Within r²SCAN, largely disordered CaOs on amorphous HfO2 (remark: a learned potential made the glass) is found to have a work function of the parted electrode of 2.771 eV and a unrelaxed work of separation of 3.738 J/m².

C49-TiSi2(010)/Si(001):Co_Ti, interface site (1.69×10¹⁴ per cm²) was studied in r²SCAN (remark: another sort of site lies lower; a lone dopant may differ; an idealized interface; this method failed its lab check), where its shift of the electron barrier (doped less clean) equals 0.04 eV.

the junction between SrSnO3 and LaAl0.75Lu0.25O3, coherently strained to (001)-oriented GdScO3 was studied in a dielectric-dependent hybrid+SOC (remark: this method failed a lab check: barrier for electrons), where its electron barrier from the first layer into the second equals 2.567 eV.

amorphous SiO2/largely crystalline HfO2 with an oxide layer of 75% Sn and 25% Ag was studied in r²SCAN (remark: a learned potential made the glass), where its threshold shift equals -0.268 V, its added thickness equals 2.583 Å and its energy per cation from its crystalline oxide equals 0.588 eV.

Within r²SCAN, SnTa on amorphous HfO2 (remark: a learned potential made the glass; this method failed a lab check: effective work function on HfO₂) is found to have an effective work function of 4.312 eV.

Nb2O5(001) deposited on hexagonal MoTe2(0001) was studied in r²SCAN+rVV10 with HSE06 band edges, where its valence offset (film less substrate) equals -3.68 eV and its conduction offset (film less substrate) equals -0.78 eV.

Within r²SCAN+rVV10, In2O3(100) on top of PtS(101) is found to have a work of separation of 1.20 J/m², a shortest distance across of 1.97 Å and an interface dipole of 0.10 eV.

a LaZn5 contact to 6H-SiC(000-1) was studied in r²SCAN, where its interface energy equals 1.69 J/m².